DFT results

Q: What does HSE give for C54-TiSi2(111)/Si(001) interface with S substituted for Si (at a coverage of 1.12 × 10¹⁴ atoms cm⁻²) (remark: a lone dopant may differ; an idealized interface; the same calculation in r2SCAN failed its lab check)?
A: The dopant energy at the interface minus that in bulk C54-TiSi2 is -0.60 eV and the n-SBH shift relative to the undoped interface is 0.00 eV.